SevenNet-0 (machine-learned potential) predicts that TiRh [P4/mmm] (+1.2% biaxial strain in the (001) plane) has an energy relative to the unstrained cell of 0.452 meV/atom and a mean in-plane stress, positive in tension of 0.387 GPa. rigid-ion Morse (force field) gives ordered BaZr0.5Ti0.5O3 [No. 123] (+3% [001] uniaxial strain) (remark: doubtful) an energy relative to the unstrained cell of 8.708 meV/atom and a uniaxial stress, positive in tension of 6.420 GPa.